Compound & Space group & System & Theory & Volume per atom [Å³/atom] \\
\hline
tetragonal ZrHfCaBaO$_6$ & I-4 & -0.5% biaxial strain in the (100) plane & r2SCAN meta-GGA & 13.7 \\